DFT results

DFT-r2SCAN predicts that an O atom (bonded to 3 In and 2 Zn; 3.55 Å from the defect) at interstitial H (charge +1; as a hydroxyl; nearest metals Ga at 2.6 Å, In at 2.6 Å, In at 2.8 Å, In at 3.0 Å and In at 3.3 Å) in amorphous phase of In-Ga-Zn-O with 4:1:1 cation stoichiometry (remark: such values missed their lab check; a learned potential made the glass; the structure isn't a minimum in HSE06; includes a lasting rearrangement of the glass) has a nuclear quadrupole coupling constant C_Q of ¹⁷O of 2.47 MHz and an EFG asymmetry parameter η of 0.88.
DFT-r2SCAN predicts that an O atom (neighbours Ga at 1.89 Å (which has 4 O), In at 2.22 Å (6 O), Zn at 2.25 Å (5 O), In at 2.46 Å (6 O), In at 2.54 Å (4 O); 3.01 Å from the defect) at an O vacancy (charge 0; the missing O was bonded to 1 In, 1 Ga and 1 Zn; nearest metals In at 1.8 Å, Ga at 2.5 Å, Zn at 2.6 Å, Zn at 2.7 Å and In at 3.3 Å) in amorphous phase of In-Ga-Zn-O with 3:2:1 cation stoichiometry (remark: such values missed their lab check; a learned potential made the glass; it may ionize in a larger cell) has a nuclear quadrupole coupling constant C_Q of ¹⁷O of 3.59 MHz and an EFG asymmetry parameter η of 0.20.
DFT-r2SCAN predicts that an O atom (bonded to 4 Zn at 1.88 to 1.99 Å) in amorphous phase of In-Ga-Zn-O with 2:1:3 cation stoichiometry (melt-quench model no. 6, without defects) (remark: such values missed their lab check; a learned potential made the glass) has a nuclear quadrupole coupling constant C_Q of ¹⁷O of 1.55 MHz and an EFG asymmetry parameter η of 0.81.
DFT-r2SCAN predicts that an O atom (bonded to 3 Zn; 2.81 Å from the defect) at interstitial H (charge -1; as a hydroxyl; nearest metals Ga at 2.5 Å, Zn at 2.6 Å, Zn at 2.7 Å, Zn at 2.8 Å and Ga at 2.8 Å) in amorphous gallium zinc oxide with an atomic Ga:Zn ratio of 1:2 (remark: such values missed their lab check; a learned potential made the glass; metals trap two of the electrons, and in HSE06 such forms are almost never as stable as charge +1) has a nuclear quadrupole coupling constant C_Q of ¹⁷O of 4.21 MHz and an EFG asymmetry parameter η of 0.48.
DFT-r2SCAN gives an O atom (bonded to 4 In; 3.34 Å from the defect) at an O vacancy holding one H (charge -1; as H on metal; the missing O was bonded to 1 In, 2 Ga and 1 Zn; nearest metals Ga at 1.6 Å, Ga at 1.6 Å, Zn at 2.1 Å, In at 2.1 Å and In at 3.7 Å) in amorphous In-Ga-Zn oxide (In:Ga:Zn = 2:1:1) (remark: such values missed their lab check; a learned potential made the glass; it may ionize in a larger cell; metals trap two of the electrons, and in HSE06 such forms are almost never as stable as charge +1) a nuclear quadrupole coupling constant C_Q of ¹⁷O of -2.51 MHz and an EFG asymmetry parameter η of 0.14.
HSE06 on r2SCAN geometries gives an O atom (bonded to 2 Ga and 1 Zn at 1.84 to 1.85 Å) in amorphous gallium zinc oxide with an atomic Ga:Zn ratio of 2:1 (melt-quench model no. 8, without defects) (remark: such values missed their lab check; a learned potential made the glass) a nuclear quadrupole coupling constant C_Q of ¹⁷O of 5.35 MHz.
DFT-r2SCAN predicts that an O atom (bonded to 1 In, 1 Ga and 1 Zn at 1.84 to 2.20 Å) in amorphous phase of In-Ga-Zn-O with 1:1:4 cation stoichiometry (melt-quench model no. 6, without defects) (remark: such values missed their lab check; a learned potential made the glass) has a nuclear quadrupole coupling constant C_Q of ¹⁷O of 3.75 MHz and an EFG asymmetry parameter η of 0.37.
DFT-r2SCAN predicts that an O atom (bonded to 1 In and 3 Ga; 3.53 Å from the defect) at an O vacancy (charge +2; the missing O was bonded to 1 In, 1 Ga and 1 Zn; nearest metals Ga at 2.4 Å, Zn at 2.6 Å, In at 2.6 Å, Ga at 2.8 Å and Ga at 2.9 Å) in amorphous phase of In-Ga-Zn-O with 1:4:1 cation stoichiometry (remark: such values missed their lab check; a learned potential made the glass) has a nuclear quadrupole coupling constant C_Q of ¹⁷O of -1.46 MHz and an EFG asymmetry parameter η of 0.77.
DFT-r2SCAN predicts that an O atom (bonded to 1 Ga and 2 Zn; 3.53 Å from the defect) at an O vacancy (charge 0; the missing O was bonded to 1 In and 2 Ga; nearest metals In at 1.3 Å, Ga at 1.8 Å, Ga at 2.4 Å, In at 3.3 Å and Zn at 3.5 Å) in amorphous phase of In-Ga-Zn-O with 2:3:1 cation stoichiometry (remark: such values missed their lab check; a learned potential made the glass) has a nuclear quadrupole coupling constant C_Q of ¹⁷O of 4.73 MHz and an EFG asymmetry parameter η of 0.64.
LAK on r2SCAN geometries gives an O atom (bonded to 2 In and 1 Ga; 2.33 Å from the defect) at interstitial H (charge -1; as a hydroxyl; nearest metals Ga at 2.4 Å, Ga at 2.4 Å, In at 2.8 Å, Ga at 2.9 Å and Ga at 3.0 Å) in amorphous phase of In-Ga-Zn-O with 1:2:1 cation stoichiometry (remark: such values missed their lab check; a learned potential made the glass; it may ionize in a larger cell; metals trap two of the electrons, and in HSE06 such forms are almost never as stable as charge +1; includes a lasting rearrangement of the glass; the sign means little, as η is near 1) a nuclear quadrupole coupling constant C_Q of ¹⁷O of -4.53 MHz.
LAK on r2SCAN geometries predicts that an O atom (bonded to 1 Ga and 2 Zn; 3.72 Å from the defect) at an O vacancy with one H 3.2 Å away (charge -1; as H on metal; the missing O was bonded to 3 In and 1 Ga; the metals nearest to the vacant site are Zn at 1.4 Å, In at 1.8 Å, In at 2.3 Å, Ga at 3.0 Å and Ga at 3.5 Å) in InGaZnO4 (amorphous, low density, 5.53 g/cm³) (remark: such values missed their lab check; a learned potential made the glass; metals trap two of the electrons, and in HSE06 such forms are almost never as stable as charge +1; includes a lasting rearrangement of the glass) has a nuclear quadrupole coupling constant C_Q of ¹⁷O of 5.03 MHz.
DFT-r2SCAN predicts that an O atom (bonded to 3 Ga; 3.92 Å from the defect) at interstitial H (charge -1; as H on metal; nearest metals Ga at 1.6 Å, Ga at 2.1 Å, In at 2.9 Å, Ga at 3.0 Å and Ga at 3.0 Å) in amorphous indium gallium oxide with an atomic In:Ga ratio of 1:5 (remark: such values missed their lab check; a learned potential made the glass; usually not the lowest form at this charge) has a nuclear quadrupole coupling constant C_Q of ¹⁷O of 4.78 MHz and an EFG asymmetry parameter η of 0.70.